First-principles data

Al₂Ca₃Ge₂ (space group Immm), structure optimized with r2SCAN, axes chosen so that c > b > a by LAK + Boltzmann transport with a constant mean free path (remark: not checked against measurements) -> transverse orbital magnetoresistance Δρ/ρ (averaged over three axes, with field times mean free path at 100 T nm) 0.51 %, transverse orbital magnetoresistance Δρ/ρ (averaged over three axes, with field times mean free path at 1000 T nm) 27 %, longitudinal orbital magnetoresistance Δρ/ρ (averaged over three axes, with field times mean free path at 100 T nm) 0.27 %, longitudinal orbital magnetoresistance Δρ/ρ (averaged over three axes, with field times mean free path at 1000 T nm) 10 %
InPd₃ (space group Pm3̄m), structure optimized with r2SCAN by HSE06 + Boltzmann transport with a constant mean free path (remark: not checked against measurements) -> transverse orbital magnetoresistance Δρ/ρ (averaged over three axes, with field times mean free path at 100 T nm) 1.1 %, transverse orbital magnetoresistance Δρ/ρ (averaged over three axes, with field times mean free path at 1000 T nm) 31 %, longitudinal orbital magnetoresistance Δρ/ρ (averaged over three axes, with field times mean free path at 100 T nm) 0.47 %, longitudinal orbital magnetoresistance Δρ/ρ (averaged over three axes, with field times mean free path at 1000 T nm) 11 %
Pd13Ga5 (space group C2/m), r2SCAN structure, axes b < c < a by r2SCAN + Boltzmann transport with a constant mean free path (remark: not checked against measurements) -> transverse orbital magnetoresistance Δρ/ρ (averaged over three axes, with field times mean free path at 100 T nm) 4.0 %, transverse orbital magnetoresistance Δρ/ρ (averaged over three axes, with field times mean free path at 1000 T nm) 81 %, longitudinal orbital magnetoresistance Δρ/ρ (averaged over three axes, with field times mean free path at 100 T nm) 2.1 %, longitudinal orbital magnetoresistance Δρ/ρ (averaged over three axes, with field times mean free path at 1000 T nm) 32 %
GaNi₂ (space group P6₃/mmc), structure optimized with r2SCAN by r2SCAN + Boltzmann transport with a constant mean free path (remark: not checked against measurements; the lattice has imaginary phonons at 295 K in one or more functionals) -> transverse orbital magnetoresistance Δρ/ρ (averaged over three axes, with field times mean free path at 100 T nm) 0.43 %, transverse orbital magnetoresistance Δρ/ρ (averaged over three axes, with field times mean free path at 1000 T nm) 17 %, longitudinal orbital magnetoresistance Δρ/ρ (averaged over three axes, with field times mean free path at 100 T nm) 0.16 %, longitudinal orbital magnetoresistance Δρ/ρ (averaged over three axes, with field times mean free path at 1000 T nm) 4.4 %
BaNi₂P₄ (space group I4/mmm), structure optimized with r2SCAN by r2SCAN + Boltzmann transport with a constant mean free path (remark: not checked against measurements) -> transverse orbital magnetoresistance Δρ/ρ (averaged over three axes, with field times mean free path at 100 T nm) 2.5 %, transverse orbital magnetoresistance Δρ/ρ (averaged over three axes, with field times mean free path at 1000 T nm) 61 %, longitudinal orbital magnetoresistance Δρ/ρ (averaged over three axes, with field times mean free path at 100 T nm) 1.0 %, longitudinal orbital magnetoresistance Δρ/ρ (averaged over three axes, with field times mean free path at 1000 T nm) 16 %
Au₂CaSi₂ (space group I4/mmm), structure optimized with r2SCAN by r2SCAN+SOC + Boltzmann transport with a constant mean free path (remark: not checked against measurements) -> transverse orbital magnetoresistance Δρ/ρ (averaged over three axes, with field times mean free path at 100 T nm) 0.40 %, transverse orbital magnetoresistance Δρ/ρ (averaged over three axes, with field times mean free path at 1000 T nm) 18 %, longitudinal orbital magnetoresistance Δρ/ρ (averaged over three axes, with field times mean free path at 100 T nm) 0.19 %, longitudinal orbital magnetoresistance Δρ/ρ (averaged over three axes, with field times mean free path at 1000 T nm) 10 %
RhPb2 (space group I4/mcm), r2SCAN structure by HSE06 + Boltzmann transport with a constant mean free path (remark: not checked against measurements) -> transverse orbital magnetoresistance Δρ/ρ (averaged over three axes, with field times mean free path at 100 T nm) 2.9 %, transverse orbital magnetoresistance Δρ/ρ (averaged over three axes, with field times mean free path at 1000 T nm) 68 %, longitudinal orbital magnetoresistance Δρ/ρ (averaged over three axes, with field times mean free path at 100 T nm) 1.5 %, longitudinal orbital magnetoresistance Δρ/ρ (averaged over three axes, with field times mean free path at 1000 T nm) 27 %
B₂Li₂Rh₃ (space group Pbam), r2SCAN-relaxed structure, c < a < b by r2SCAN+SOC + Boltzmann transport with a constant mean free path (remark: not checked against measurements) -> transverse orbital magnetoresistance Δρ/ρ (averaged over three axes, with field times mean free path at 100 T nm) 2.2 %, transverse orbital magnetoresistance Δρ/ρ (averaged over three axes, with field times mean free path at 1000 T nm) 50 %, longitudinal orbital magnetoresistance Δρ/ρ (averaged over three axes, with field times mean free path at 100 T nm) 0.30 %, longitudinal orbital magnetoresistance Δρ/ρ (averaged over three axes, with field times mean free path at 1000 T nm) 5.6 %